Compound  Space group  Case  Functional  Result
TlAsSe3  P21  -  DFT-PBEsol  calculated band gap 0.61 eV
In5Ga3Se8  P3m1  Si_In center (site 5 of 5), 1 of 15 replaced  r2SCAN+D3(BJ)  lattice constant a 3.904 Å; lattice constant c 33.11 Å; mean distance from the doped site to its 4 nearest neighbours 2.445 Å; change in volume per atom -1.017 %